Computed values

Formula; Space group; Case; Theory; Remark; Result
an isolated pair of neutral C and Ru atoms; -; lowest electronic state found, head-on collision, by centre-of-mass energy; scalar-relativistic CCSD(T); not checked against measurements; "distance of closest approach (at 1 eV) 1.226 Å; distance of closest approach (at 3 eV) 1.192 Å; distance of closest approach (at 10 eV) 1.108 Å; distance of closest approach (at 30 eV) 0.977 Å; distance of closest approach (at 100 eV) 0.795 Å; distance of closest approach (at 300 eV) 0.606 Å"
adsorbed SiF3I on Si-terminated tetragonal WSi2(112); -; -; rev-vdW-DF2; this method missed its lab check; "adsorption energy (negative if bound) -0.38 eV; formation energy (against HF(g), SiH4(g), HI(g) and H2(g)) -4.80 eV"
amorphous InGaZnO4 (cooled at 270 K/ps); -; "Ga atom (bonded to 4 O; 3.60 Å from the defect) at an O vacancy holding one H (charge -1; as H on metal; the missing O was bonded to 2 In and 2 Ga; nearest metals Ga at 1.8 Å, Ga at 2.3 Å, In at 2.5 Å, Zn at 3.4 Å and In at 3.5 Å)"; LAK on r2SCAN geometries; "such values missed their lab check; a learned potential made the glass; the structure isn't a minimum in HSE06; it may ionize in a larger cell; metals trap two of the electrons, and in HSE06 such forms are almost never as stable as charge +1; includes a lasting rearrangement of the glass"; quadrupole coupling C_Q of ⁷¹Ga 12.8 MHz
gas-phase reaction CH3C(O)OH + SiF(OSiH3)3 → HF + Si(OSiH3)3(OC(O)(CH3)); -; "second reactant: a molecular model of a fluoride; surface modeled: silica"; r2SCAN-D4//ωB97X-D3(BJ); "not checked against measurements; the saddle lies below the separated products"; activation enthalpy at 298 K (from separated reactants, singlet path) 36.3 kJ/mol
otherwise hydrogen-terminated Si(001) 2x1 surface with non-rebonded SB-type steps; -; reaction Cl* + H* → HCl(g) (recombinative desorption) at two neighbouring atoms of a step's edge (Si-Cl and Ge-H), 4.73 nm² surface cell; HSE06-D3(BJ)//r2SCAN+rVV10; "not checked against measurements; a state with two lone dangling bonds may have a lower, spin-polarized form; its electronic state is in doubt"; reaction energy (to the separated products) 2.86 eV
hydrogen interstitial (H_i) in the vicinity of the monolayer MoS2/a-HfO2 interface; -; distance to interface 1 = 4.3 Å, in a-HfO2, local coordination 1 Hf + 1 O at q = +1, 2 Hf at q = -1; HSE06+D3(BJ); one site in one model; "net spin moment (charge state 0) 1 μB; length of the H atom's shortest bond, to Hf (charge state 0) 2.271 Å; intrinsic atomic orbital (IAO) charge of the H atom (charge state 0) 0.00 e; largest Hirshfeld spin of one atom, on H (charge state 0) 0.36 μB"
OSG (SiCOH) with one methyl group per Si atom (modeled as Si22C22O33H66); -; reaction Si-CH3 + NH3 → Si-NH2 + CH4 of one molecule with one Si-CH3 bond, minimum over the sampled bonds of this type; PBE0-D3(BJ) on r2SCAN+rVV10 geometries; "barely checked against measurements; the glass is a bond-switching model; probably about 0.2 eV too low, to judge by coupled cluster on molecules; the molecule may have easier ways to react"; transition-state energy (relative to the free gas and the empty glass) 1.73 eV
overlayer of Al2O3 on (001)-oriented InAs terminated by indium atoms; -; model's 11 In atoms bonded to two As and two O in the InAs in a stack; PBEsol on HSE06 geometries; "atoms' shifts narrowly missed their lab check; one small model of the interface"; "mean initial-state In 3d binding-energy shift (relative to the mean line inside the InAs) -0.29 eV; lowest initial-state In 3d binding-energy shift (relative to the mean line inside the InAs) -0.84 eV; highest initial-state In 3d binding-energy shift (relative to the mean line inside the InAs) 0.15 eV"
initially clean Al(111) after adsorption of 4.8 N atoms per nm²; -; removal of one surface atom as Al(g), 0.83 nm² surface cell; r2SCAN+rVV10; "not checked against measurements; a rebuilt layer, which a real surface needn't reach; an upper bound"; removal energy (at the easiest site found, with any ligands taken from the surface) 4.50 eV
O-O bond scission in adsorbed O2 to give 2 O* on Ru(10-15) precovered by 8.9 O nm⁻²; -; surface cell area 1.35 nm²; optB88-vdW//rev-vdW-DF2; "not checked against measurements; the layer rearranges into a higher form than its reference, and a lower one may exist; the search may have missed a lower arrangement of the layer"; reaction energy (each species adsorbed separately) -1.96 eV
gaseous ZnEt(NHtBu); -; name: (tert-butylamido)(ethyl)zinc; B2GP-PLYP-D3(BJ)//ωB97X-D3(BJ); not checked against measurements; "vertical ionization energy 7.80 eV; adiabatic ionization energy 7.58 eV"
adsorbate-free Cu(111); -; "surface Cu atom (bonded to 9 Cu, and to N of the adsorbate; 0.1 Å above the adsorbate-free surface's top heavy atom; one of 3 alike) beside intact adsorbed NH, coverage = 1.14/nm2"; r2SCAN ΔSCF on r2SCAN+rVV10 geometries; -; "core-level Cu 2p3/2 binding energy (from the Fermi level, calibrated to one measured line) 932.55 eV; core-level Cu 2p3/2 binding-energy shift (relative to the substrate's own line) -0.25 eV; initial-state part of the Cu 2p3/2 shift (relative to the substrate's own line) 0.02 eV; final-state (screening) part of the Cu 2p3/2 shift (relative to the substrate's own line) -0.27 eV"
RuAl; Pm-3m; dissolved Ag, rich limits set by the pure elements or spontaneous vacancies, ignoring other compounds; RPBE on r2SCAN geometries; "the same calculation in r2SCAN missed its lab check; this route is in doubt"; "equilibrium activation energy of diffusion by Ru vacancies, from its most stable site (Ru-rich) 3.65 eV; equilibrium activation energy of diffusion by Al vacancies, from its most stable site (Ru-rich) 6.37 eV; equilibrium activation energy of diffusion by Ru vacancies, from its most stable site (Al-rich) 2.38 eV; equilibrium activation energy of diffusion by Al vacancies, from its most stable site (Al-rich) 10.17 eV"
pristine (010) facet of Pnma NiSi (smallest lattice constant b); -; "surface Si atom (bonded to 4 Ni and Si, and to F of the adsorbate; 0.1 Å above the adsorbate-free surface's top heavy atom; one of 3 alike) beside reacted SF6 (split into F3S (on Ni) and 3 × F (on Si)), coverage = 0.89/nm2"; r2SCAN on r2SCAN+rVV10 geometries; "the thin slab distorts; the surface is metastable, as it has a lower form; other products may be lower"; "Bader charge of Si (ground state) 1.07 e; Bader charge of Si (with the core hole, counting its charge) 0.42 e; range of the initial-state Si 2p3/2 shifts over the like atoms (highest less lowest) 0.27 eV"
dried amorphous SiO2, with strained, exposed Si and 1.4 free OH per nm²; -; "reaction [C6H5N]H* + HfCl4 → [C6H5N]HfCl3* + HCl at a full inhibitor layer of aniline (bound by aniline → C6H6N* + H*; 1.4 per nm²), less one molecule per cell,, 1.45 nm² cell"; r2SCAN+rVV10; "an unconfirmed saddle; one patch of a glass that a learned potential made; the slab has a lower form"; "reacting H-Cl distance at the transition state 1.81 Å; reacting Hf-N distance at the transition state 2.28 Å; reacting N-H distance at the transition state 1.12 Å; reacting Hf-Cl distance at the transition state 3.67 Å"
SiO2/Si0.75Ge0.25(110) strained to Si; -; "interstitial H (charge +1; 7.8 Å into the Si0.75Ge0.25 from the interface; nearest its centre are H at 0.0 Å, Si at 1.6 Å and Si at 1.6 Å) in a stack"; PBEsol on HSE06 geometries; "atoms' shifts narrowly missed their lab check; one small model of the interface"; "initial-state Si 2p binding-energy shift caused by the defect (one atom 3.6 Å from the defect's centre) 0.28 eV; initial-state Ge 2p binding-energy shift caused by the defect (one atom 3.7 Å from the defect's centre) 0.27 eV; initial-state Si 2p binding-energy shift caused by the defect (mean over 2 atoms 3.7 Å from the defect's centre) 0.28 eV; initial-state Si 2p binding-energy shift caused by the defect (mean over 2 atoms 4.0 Å from the defect's centre) 0.27 eV; initial-state Si 2p binding-energy shift caused by the defect (mean over 2 atoms 4.1 Å from the defect's centre) 0.27 eV"
*CH2NH2 → *CHNH2 + *H on t-MoSi2(112) (tetragonal phase, Si-terminated); -; -; r2SCAN+rVV10//rev-vdW-DF2; the same calculation in rev-vdW-DF2 missed its lab check; activation barrier from the adsorbed reactant 1.51 eV
beta-silicon nitride; -; O atom occupying a N lattice site complexed with a Mg atom occupying a Si lattice site, charge state +1, S = 1, N site with 3 Si neighbors at 1.74 Å on average, approximate C1 symmetry; r2SCAN on HSE06 geometries; -; "net spin on all the Mg atoms 0.00 electrons; net spin on all the N atoms 2.03 electrons; net spin on all the O atoms 0.00 electrons; net spin on all the Si atoms -0.03 electrons"
Cu2O(100) with 5.6 bridging OH per 100 Å² (model for the native oxide on copper); -; reaction butanal → C4H7O* + H* (by C-H scission), 1.43 nm² supercell; HSE06-D3(BJ)//r2SCAN+rVV10; not checked against measurements; reaction energy (from the separated reactants to the adsorbed products, with the surface annealed) -0.17 eV
D023-ZrGa3; I4/mmm; r2SCAN structure; LAK; -; mean Fermi velocity 9.36 ×10⁵ m/s
gas-phase dissociative electron attachment e⁻ + GaF3(NCMe) → GaF3⁻ + MeCN; -; NCMe: acetonitrile; r2SCAN-D4//ωB97X-D3(BJ); not checked against measurements; thermochemical threshold energy at 0 K -0.74 eV
formation of RuH2(CH2CHCHCH2)(CO)2 from Ru(CH2CHCHCH2)(CO)2 and H2 by gas-phase oxidative addition; -; -; ωB97M-V on a saddle from the learned potential OrbMol-v2; "not checked against measurements; DFT didn't confirm this saddle"; transition-state electronic energy relative to the separated reactants (singlet path, step 2 of 2) -68.4 kJ/mol
the reaction Si(CH3)2* → SiCH3* + CH3* on Co(0001); -; -; rev-vdW-DF2; not checked against measurements; reaction energy (each species adsorbed separately) -0.20 eV
4H-SiC; P63mc; B on Si's site next to interstitial O, 4H polytype, charge 0, spin 1/2, on the hexagonal site of Si, about C1 symmetry, nucleus: C with 1 O at 1.44 Å and 3 Si at 1.86 to 1.88 Å, 3.62 Å from the atom with the most spin; DD-PBE0 on HSE06 geometries; -; "isotropic ¹³C hyperfine coupling a 12.0 MHz; axial ¹³C hyperfine coupling b (A∥ = a + 2b) 3.53 MHz; net spin on the atom (in its Voronoi cell) 0.023 electrons"